{"compound": "AuPd", "system": "slab cut parallel to the (11-20) plane, about 8 Å thick, with Ag for the outermost Au", "method": "HSEsol", "work function [eV]": 4.74}
{"compound": "FeCoPd", "space_group": "I4mm", "system": "(100) surface, 4.3 Å film", "method": "PBE", "work function [eV]": 4.31}
{"compound": "(010) NbScSi2 surface", "space_group": "Pmc21", "system": "15.6 Å film", "method": "LDA", "work function [eV]": 3.59}
{"compound": "(100) MoTa surface", "space_group": "Cmmm", "system": "8.0 Å film", "method": "PBEsol", "work function [eV]": 3.99}
{"compound": "(100) PtHfSi2 surface", "space_group": "Pmn21", "system": "8.2 Å film", "method": "PBE", "work function [eV]": 4.26}
{"compound": "InAg3", "system": "slab cut parallel to the (10-10) plane, about 8 Å thick", "method": "r2SCAN", "work function [eV]": 4.22}
{"compound": "(001) Ti2FeS4 surface", "space_group": "C2/m", "system": "15.2 Å film", "method": "r2SCAN", "work function [eV]": 5.07}
{"compound": "(110) NiCoSi2 surface", "space_group": "Pmm2", "system": "8.7 Å film", "method": "LDA", "work function [eV]": 5.15}
{"compound": "(010) TiZrSi2 surface", "space_group": "Pmn21", "system": "6.7 Å film", "method": "PBE", "work function [eV]": 2.65}
{"compound": "(111) Ga3Ti surface", "space_group": "Pm-3m", "system": "11.4 Å film", "method": "r²SCAN+SOC", "work function [eV]": 4.32}
{"compound": "(100) rutile-type ruthenium dioxide surface", "system": "6.7 Å film", "method": "PBE", "work function [eV]": 5.72, "expt.": "RuO2 (tetragonal, P42/mnm): work function 5.2 eV"}
{"compound": "(100) ZrHfN surface", "space_group": "Cmmm", "system": "3.7 Å film", "method": "r2SCAN", "work function [eV]": 3.74}